Calculations on a Zn atom (neighbours O at 1.95, 1.98, 2.04 and 2.08 Å; nearest metal Ga at 3.18 Å) in non-crystalline InGaZnO4 formed by cooling at 3 kelvin per picosecond (defect-free, quenched sample 8) with DFT (r2SCAN) (remark: not checked against measurements; a learned potential made the glass) yield a Zn 1s binding energy shift in the initial-state approximation, relative to the Zn mean in the pristine film of 0.10 eV.